First-principles data

ZrO2(001) (monoclinic, clean surface), ordered monolayer of the thiol C18H38S (R-SH → RS* + H*, R = octadecyl, H* on a surface anion) / optB88-vdW on rev-vdW-DF2 geometries (remark: this kind of calculation missed its lab check; at one density or more, includes a rearrangement of the surface) / most favorable packing density by energy per molecule (2.48 or 3.73) 3.73 molecules/nm²